* Li₆ZnO₄ (P4₂/nmc, tetragonal): the RPA on the volume (on PBEsol's orbitals) RPA equilibrium volume 8.95 A^3/atom
* Ca₃SbBr₆ (P3̄m1, trigonal): r2SCAN+rVV10 density 3.67 g/cm^3, energy above the convex hull of competing phases 12 meV atom⁻¹, cohesive energy Ec 3.89 eV/atom